First-principles data

crystal & case & functional & remark & log10 of an upper bound on the high-pressure rate constant in s⁻¹ (200 °C) & log10 of an upper bound on the high-pressure rate constant in s⁻¹ (300 °C) & log10 of an upper bound on the high-pressure rate constant in s⁻¹ (400 °C) \\
\hline
gas-phase reaction [AlHCl2]2 → 2 AlHCl2 & - & a collision-limit estimate on CCSD(T)//PBE0-D3(BJ) & not checked against measurements & 5.1 & 7.4 & 9.0 \\
the gas-phase reaction SnMe3(iPr-amd) → SnMe3 + iPr-amd & iPr-amd: N,N'-diisopropylacetamidinato & a collision-limit estimate on ωB97M-V//PBE0-D3(BJ) & not checked against measurements & -13.1 & -7.2 & -3.1 \\
the gas-phase reaction Ge(NMe2)2(OH)2 → Ge(NMe2)2(OH) + OH & - & a collision-limit estimate on ωB97M-V//PBE0-D3(BJ) & not checked against measurements & -29.0 & -20.7 & -14.9 \\
gas-phase reaction W(C2H4)(CO)5 → W(CO)5 + C2H4 & - & a collision-limit estimate on CCSD(T)//PBE0-D3(BJ) & not checked against measurements & 2.7 & 5.4 & 7.3 \\